Simulation summary

| Crystal | Symmetry | Functional | Computed least direct gap [eV] |
|---|---|---|---|
| rubidium scandium neptunium selenide Rb<sub>2</sub>Sc<sub>2</sub>NpSe<sub>6</sub> | No. 12 | HSE06 | 2.41 |